Computed values

monoclinic HfO2 [P21/c], Al on Hf's site, net spin 2 μB at charge +1 and 1 μB at charge 0
functional: HSE06
remark: the same atoms are lower as another defect
generalised configuration coordinate offset ΔQ between the +1 and 0 charge states: 2.90 amu^½ Å
maximum atomic displacement between charge states +1 and 0: 0.14 Å

4H-SiC, defect pair of N at the C position and a H interstitial defect, at a cubic (k) C lattice site, total spin moment 0 μB in the +2 charge state and 1 μB in the +1 charge state
functional: HSE06
remark: it has rearranged away from the named sites; one charge is never the lowest (negative U); the pair isn't bound at some charges
generalised configuration coordinate offset ΔQ between the +2 and +1 charge states: 1.69 amu^½ Å
maximum atomic displacement between charge states +2 and +1: 1.17 Å

diamond cubic Si, substitutional Sc dopant, overall spin moment 1 μB when the defect charge is 0, 0 μB when it is -1
functional: r2SCAN
generalised configuration coordinate offset ΔQ between the 0 and -1 charge states: 3.39 amu^½ Å
maximum atomic displacement between charge states 0 and -1: 0.40 Å

monoclinic ZrO2, Re at the Zr position, overall spin moment 0 μB when the defect charge is +3, 1 μB when it is +2
functional: r2SCAN
generalised configuration coordinate offset ΔQ between the +3 and +2 charge states: 1.53 amu^½ Å
maximum atomic displacement between charge states +3 and +2: 0.12 Å

β-Si3N4, defect pair of a H interstitial defect and an O interstitial defect, overall spin moment 0 μB when the defect charge is +1, 1 μB when it is 0
functional: r2SCAN
remark: one charge is never the lowest (negative U)
generalised configuration coordinate offset ΔQ between the +1 and 0 charge states: 2.98 amu^½ Å
maximum atomic displacement between charge states +1 and 0: 0.48 Å

wurtzite GaN [#186], defect pair of B at the Ga position and a Ga monovacancy, spin state with total moment 1 μB for defect charge +2 and 0 μB for defect charge +1, metastable form of the defect at charge +1
functional: HSE06
remark: the same atoms are lower as another defect; the spin is unsure; may be a broken-symmetry spin state
generalised configuration coordinate offset ΔQ between the +2 and +1 charge states: 1.99 amu^½ Å
maximum atomic displacement between charge states +2 and +1: 0.21 Å

α-quartz SiO2 [P3221], Cd on Si's site, net spin 1 μB at charge -1 and 0 μB at charge -2
functional: r2SCAN
generalised configuration coordinate offset ΔQ between the -1 and -2 charge states: 1.95 amu^½ Å
maximum atomic displacement between charge states -1 and -2: 0.19 Å

InGaZnO4 [#10], P at the O position, cation-ordered structure, O site coordinated by 3 In + 1 Zn, average distance 2.12 Å, total magnetic moment 0 μB for q = +7 and 1 μB for q = +6, metastable configuration for q = +7
functional: HISS
remark: it has rearranged away from the named sites; one charge is never the lowest (negative U); an unsure charge correction
generalised configuration coordinate offset ΔQ between the +7 and +6 charge states: 8.62 amu^½ Å
maximum atomic displacement between charge states +7 and +6: 0.61 Å

zinc blende InP, Fe at the In position, overall spin moment 5 μB when the defect charge is 0, 4 μB when it is -1
functional: HSE06
remark: this level is far from its measurements
generalised configuration coordinate offset ΔQ between the 0 and -1 charge states: 1.31 amu^½ Å
maximum atomic displacement between charge states 0 and -1: 0.04 Å

wurtzite ZnO [P63mc], Mn on Zn's site, net spin 3 μB at charge +2 and 4 μB at charge +1
functional: HSE06
generalised configuration coordinate offset ΔQ between the +2 and +1 charge states: 1.86 amu^½ Å
maximum atomic displacement between charge states +2 and +1: 0.18 Å

monoclinic Ga2O3, As at the O position, 4-coordinate O site, mean O–Ga bond length 2.01 Å, spin-only moments 0 μB (charge +3) and 1 μB (charge +2), charge +2 in a higher-lying local minimum
functional: DD-r2SCAN
remark: it has rearranged away from the named sites; one charge is never the lowest (negative U)
generalised configuration coordinate offset ΔQ between the +3 and +2 charge states: 3.82 amu^½ Å
maximum atomic displacement between charge states +3 and +2: 0.34 Å

sapphire (Al2O3), Au interstitial defect, spin state with total moment 0 μB for defect charge +3 and 1 μB for defect charge +2, metastable form of the defect at charge +2
functional: r2SCAN
remark: the same atoms are lower as another defect
generalised configuration coordinate offset ΔQ between the +3 and +2 charge states: 1.82 amu^½ Å
maximum atomic displacement between charge states +3 and +2: 0.17 Å